Simulation summary

crystal & space group & case & functional & remark & result \\
\hline
Fe2PCl & - & sheet & vdW-DF-cx & doubtful & workfunction 5.6 eV \\
RuVSi & F-43m, No. 216 & - & PBEsol & - & mean density of states in a window of roughly ±0.2 eV centred on EF 1.607 states/eV per atom; mean carrier speed at the Fermi energy 2.240 10⁵ m/s; polycrystalline shear modulus in the Voigt-Reuss-Hill approximation 38.15 GPa; aggregate Young's modulus Y (VRH) 107.5 GPa; C11 235.7 GPa; C12 177.6 GPa \\
Pd2ScHg & Fm-3m & - & r2SCAN & doubtful: the cell is unstable against strain in DFT & C11 123.6 GPa; C12 136.8 GPa; C44 57.64 GPa \\
GeBi3SbS7 & P3m1, No. 156 & - & LDA & doubtful: the gap is so narrow that the bands may be inverted & conduction-band effective mass 0.20 m_0 \\
BiCuTe2 & R-3m, No. 166 & - & PBEsol & - & cell volume per atom 26 Å3/atom \\
HfTiO4 & P-4m2 & - & PET-MAD-S 1.6 (machine-learned potential) & - & cell volume per atom 11 Å3/atom \\
Ga3V3N8 & P-6 & +1.5% uniaxial strain along [0001] & MACE-MPA-0 (machine-learned potential) & - & strain-induced change in total energy 1.627 meV atom⁻¹; tension-positive uniaxial stress 2.614 GPa \\
Ir6ZrCaSi4 & P6/mmm, No. 191 & - & MACE-MPA-0 (machine-learned potential) & - & heat of formation -0.7 eV per atom \\